Computed values

With scalar-relativistic r2SCAN, we obtain for the Si–Ti pair (neutral atoms, isolated) (classical trajectories on the repulsive branch of the lowest potential curve found, Si impinging on stationary Ti, laboratory impact energy) (remark: not checked against measurements) a S_n(E = 159 eV) of 233 eV Å², a S_n(E = 476 eV) of 406 eV Å², a S_n(E = 1587 eV) of 597 eV Å² and a S_n(E = 4760 eV) of 796 eV Å². Calculations on gaseous CuMe (name: methylcopper) with PBE0-D3(BJ)//ωB97X-D3(BJ) (remark: not checked against measurements) yield an ionisation energy (vertical) of 8.69 eV, an AIE of 8.56 eV, a vertical electron affinity of 0.40 eV, an EA_ad of 0.44 eV and a vertical detachment energy (VDE) of the anion of 0.46 eV. Calculations on an In atom (bonded to 4 O and 1 H; to 4 O without the defect; 2.17 Å from the defect) at interstitial H (charge -1; as H on metal; nearest metals In at 1.8 Å, Zn at 2.0 Å, In at 2.2 Å, In at 2.7 Å and Zn at 2.8 Å) in amorphous InGaZnO4 with HSE06 on r2SCAN geometries (remark: such values missed their lab check, which had only other elements; a learned potential made the glass; usually not the lowest form at this charge; the sign means little, as η is near 1) yield a ¹¹⁵In NMR quadrupolar coupling parameter C_Q of -302 MHz. Calculations on an O atom (bonded to 1 Si at 1.65 Å and 2 Zn at 1.87 to 2.08 Å; 0.1 Å into the amorphous InGaZnO4 from the interface) in a stack of model 2 of an amorphous SiO₂ film on amorphous InGaZnO₄ with PBEsol ΔSCF on HSE06 geometries (remark: atoms' shifts narrowly missed their lab check; one small model of the interface) yield an O 1s core-level shift with respect to the mean binding energy in the a-InGaZnO₄ interior of 1.38 eV, a ΔE_B(O 1s, initial state) relative to the amorphous InGaZnO₄ interior mean of 0.60 eV and a screening contribution to the O 1s binding energy shift relative to the average in the amorphous InGaZnO₄ interior of 0.78 eV. With rev-vdW-DF2, we obtain for F in place of one Si atom in the top plane of the Ni/Si-terminated NiSi(111) surface (axes b < a < c, F relaxes off the site) (remark: metastable, as the impurity lies lower away from the site) a height h of F above the top atoms of the bare surface of 0.70 Å, an off-site displacement of F of 2.28 Å, a minimum F–Si interatomic distance of 1.69 Å, a F Bader charge of -0.86 e and a maximum host-atom displacement Δr_max of 0.58 Å. Calculations on gaseous NbI2⁺ (cation of: niobium diiodide) with ωB97M-V//ωB97X-D3(BJ) yield a ground-state 2S + 1 value of 3. Calculations on the gas-phase reaction CH3N(CH3)CH2CHCH2 → N(CH3)2 + CH2CHCH2 with CCSD(T)//PBE0-D3(BJ) (remark: not checked against measurements; the program warned about an electronic state) yield a reaction enthalpy at 298 K of 272.9 kJ mol⁻¹. With LC-ωPBE-D3(BJ)/SMD//B3LYP-D4, we obtain for the aqueous cleavage of the Si-N bond of Si(NHSiH3)2(OH)-NHSiH3 (a cluster model of silicon nitride) by H2F3⁻ (3 further explicit waters, etchant at 1 mol/L, associative path) (remark: this method missed its lab check; ωB97M-V's Si-N barriers are far below those from measured etch rates) a Gibbs energy of activation at 25 °C taken as the largest increase from the reactants or any preceding minimum of 46.6 kJ mol⁻¹ and a log10 of the per-bond transition state theory rate in s⁻¹ at 25 °C in 1 M etchant of 4.6. With LDA, we obtain for monolayer WSe₂ on bilayer MoSe₂ with the bottom-to-top stacking sequence AbA CaC AcA (site order bottom to top, uppercase = anion, coherently strained layers) (remark: not checked against measurements; the LDA lacks long-range dispersion) a per-interface interlayer cohesive energy of 13.30 meV/Å². With RPBE//rev-vdW-DF2, we obtain for the elementary step c-(CH(O)CHCHCHCHCH)* → C₆H₆* + O* over Rh(211) an E_TS − E_IS, with the adsorbed reactant as initial state of 0.69 eV. Calculations on SiCl4 adsorbed on amorphous Si3N4 with 4.3 NH2 and 4.3 NH per nm² (1.16 nm² cell) with ωB97M-V//r2SCAN+rVV10 (remark: not checked against measurements; includes a surface proton's move; one patch of a glass that a learned potential made; the slab has a lower form) yield an energy of molecular adsorption, with negative values meaning bound of -1.14 eV. With harmonic transition-state theory on optB88-vdW//rev-vdW-DF2, we obtain for N(CH₃)₂* → CH₃NCH₂* + H* on Cu(111) (remark: the same calculation in rev-vdW-DF2 missed its lab check on barriers) a log10(k_1/s⁻¹), forward step, T = 200 °C of 3.9, a log10(k_1/s⁻¹), forward step, T = 300 °C of 5.6, a log10(k_1/s⁻¹), forward step, T = 400 °C of 6.8 and a log10 of the reverse reaction rate per site in s⁻¹ at unit coverages and 300 °C of 5.5. Calculations on W on Zr's site in monoclinic ZrO2 (P21/c) (net spin 1 μB at charge +1 and 2 μB at charge 0) with DD-r2SCAN (remark: such barriers missed their lab check, and real ones can be far lower) yield a Marcus barrier for conduction-band electron capture by the +1 charge state of 0.37 eV. Calculations on *Al(C₂H₅)F → *Al(C₂H₅) + *F on RuAl(100) (Al-terminated) with harmonic transition-state theory on RPBE//rev-vdW-DF2 yield a log10(k_1/s⁻¹), forward step, T = 200 °C of 3.8, a log10(k_1/s⁻¹), forward step, T = 300 °C of 5.4, a log10(k_1/s⁻¹), forward step, T = 400 °C of 6.5 and a log10 of the reverse reaction rate per site in s⁻¹ at unit coverages and 300 °C of 9.4. With r2SCAN+rVV10//rev-vdW-DF2, we obtain for TaH2 (Fm-3m) (remark: not checked against measurements) a formation energy per atom of -0.13 eV/atom. With PBEsol + transition-state theory with r2SCAN vibrations, we obtain for Hf vacancy in HfAl (Cmcm) (remark: the same calculation in r2SCAN missed its lab check on diffusion in compounds) a log10 of the defect diffusion coefficient along the a axis in cm²/s at 300 °C of -17.5. Calculations on tricarbonyl(trimethylenemethane)ruthenium adsorbed on a full inhibitor layer of ethanol (bound by EtOH → C2H5O* + ½ H2; 6.7 per nm²) on clean TiN(100) (1.78 nm² supercell) with rev-vdW-DF2//r2SCAN+rVV10 (remark: not checked against measurements; its electronic state is in doubt) yield an energy of molecular adsorption, with negative values meaning bound of -0.35 eV. With r2SCAN+rVV10, we obtain for the reaction Hf(NMe2)4 → Hf(NMe2)3* + NMe2* (dissociative adsorption) on bare AlN(10-10) (0.93 nm² cell) (remark: this method missed its lab check on barriers; a barrierless path may exist; a higher saddle may lie on the way; a lower path may exist; crowded by its periodic images; the saddle covers only a later part of the step) an activation energy from the start of the reaction path of 0.28 eV, an apparent barrier referenced to separated reactants of -5.12 eV and an activation energy for the back reaction of 0.20 eV. Calculations on an added Al atom in a-W₃₉Si₂₃N₃₈ (initially placed in the largest voids and relaxed, averaged over sites) with r2SCAN (remark: a learned potential made the glass) yield a Bader charge of Al at its equilibrium site of 2.25 e, a Bader volume of Al at rest of 5.2 Å^3, a magnetic moment on Al at its relaxed site of 0.0 Bohr magnetons and a minimum interatomic distance to Al at its resting site of 1.89 Å. Calculations on an Al atom (bonded to 4 O at 1.72 to 1.88 Å; 3.9 Å from the defect's centre; 4.7 Å into the amorphous Al2O3 from the interface) at interstitial H (charge +1; 5.1 Å into the amorphous Al2O3 from the interface) in a stack of amorphous Al₂O₃/amorphous SiO₂ heterostructure with r2SCAN ΔSCF on HSE06 geometries (remark: atoms' shifts narrowly missed their lab check; one small model of the interface; includes a wider rearrangement of the stack; the frozen core made Al's shifts 12% off in test molecules) yield an Al 2p core-level shift with respect to the mean binding energy in the interior of a-Al₂O₃ without the defect of 0.65 eV. With PBEsol ΔSCF on r2SCAN geometries, we obtain for Na incorporated on the Ga sublattice in cubic GaAs (charge -2, atom: Ga with 4 As at 2.39 to 2.48 Å, 4.0 Å from the defect) (remark: such values missed their lab check, which had only other elements; one k-point can split like atoms by about 0.3 eV) a Ga 2p binding energy shift with respect to the pristine bulk of -0.51 eV. Calculations on gaseous GaCl3(py) (name: trichloro(pyridine)gallium) with PBE0-D3(BJ)//ωB97X-D3(BJ) (remark: not checked against measurements) yield an ionisation energy (vertical) of 10.10 eV, an AIE of 9.53 eV, a vertical electron affinity of 0.92 eV, an EA_ad of 1.42 eV and a vertical detachment energy (VDE) of the anion of 1.75 eV. With rev-vdW-DF2, we obtain for the reaction Mo(N(CH3)2)4(g) + 4 H2O2(g) → Mo(s) + 8 CO(g) + 16 H2(g) + 2 N2(g) (remark: this method missed its lab check, putting depositions too far uphill) an E_elec(products) − E_elec(reactants) of 2.42 eV, a Gibbs reaction energy at 200 °C, all gases at 1 bar each of -14.54 eV, a Gibbs reaction energy at 300 °C, all gases at 1 bar each of -17.31 eV and a Gibbs reaction energy at 400 °C, all gases at 1 bar each of -20.09 eV. Calculations on gaseous Nb(NMe2)2⁻ (triplet, anion of: bis(dimethylamido)niobium) with ωB97M-V//ωB97X-D3(BJ) yield an electronic energy of the quintet relative to the triplet of 0.31 eV.